GGA-PBEsol run on L11 CuPt, (11-20) surface, 8.1 Å slab finished: surface energy = 2.28 J m⁻²
GGA-PBE run on GaIn2Sb3 [#44], (0 1 0) surface, 6.9 Å slab finished: surface energy = 0.41 J m⁻²
GGA-PBE run on GePbSn2 [#156], (11-20) surface, 6.9 Å slab finished: surface energy = 0.23 J m⁻²
GGA-PBEsol run on CrB-type BaPb [#63], (0 0 1) surface, 12.0 Å slab finished: surface energy = 0.54 J m⁻²